RuSeS (space group P213) / r²SCAN (remark: signs depend on the cell's orientation) / electronic contribution to the Pockels coefficient r<sub>41</sub> 0.19 pm/V
ordered TiGe<sub>0.25</sub>Si<sub>1.75</sub> (space group I2<sub>1</sub>2<sub>1</sub>2<sub>1</sub>) / r²SCAN / average vibrational frequency of the titanium atoms 275 cm-1 / average vibrational frequency of the germanium atoms 176 cm-1 / average vibrational frequency of the silicon atoms 276 cm-1
C15 LaMg2 (space group Fd-3m) / r²SCAN / plasma frequency 3.4 eV / root mean square electron velocity on the Fermi surface 0.42 ×10⁶ m/s / logarithmic average phonon frequency ω<sub>log</sub> 8.6 meV / α²F(ω)/ω-weighted RMS phonon energy 12 meV / electron-phonon coupling constant λ times mean square phonon energy 80 meV² / phonon energy at 50% of the integrated e-ph coupling strength λ 7.3 meV
Ca<sub>2</sub>FeO<sub>6</sub>Ta (space group P2<sub>1</sub>/c) / r2SCAN+U / ω<sub>max</sub> 813 cm-1 / mean vibrational frequency 337 cm-1 / Θ<sub>D</sub> from the first moment of the phonon DOS 647 K / largest gap in the phonon spectrum 111 cm-1 / E<sub>ZPE</sub> 62.7 meV atom⁻¹ / constant-volume specific heat (Cv, 298 K) 0.476 J g⁻¹ K⁻¹